First-principles data

CoMn<sub>2</sub>O<sub>6</sub> (space group C2/m), 600 K / r2SCAN+U+rVV10 / v<sub>median</sub> of heat carriers along the axis of smallest κ: 1.7 km/s / median relaxation time of heat-carrying phonons along the lowest-κ direction: 19 ps
Cs2MnTiSe4 (space group Fddd), at 300 K / r2SCAN+rVV10 / v<sub>median</sub> of heat carriers along the axis of smallest κ: 0.86 km/s / median relaxation time of heat-carrying phonons along the lowest-κ direction: 6.7 ps